Formula  System  Method  Remark  Stable charge state with the Fermi level at the VBM of orthorhombic Hf₀.₅Zr₀.₅O₂ [e]  Equilibrium defect charge state for EF at the orthorhombic Hf₀.₅Zr₀.₅O₂ CBM [e]
O vacancy with 2 La in place of Hf and Zr beside it near the interface of orthorhombic Hf0.5Zr0.5O2(100) on amorphous SiO2  0.3 Å from interface 1, on the orthorhombic Hf₀.₅Zr₀.₅O₂ side  HSE06  one site in one model; shallow levels aren't counted  0.00  -2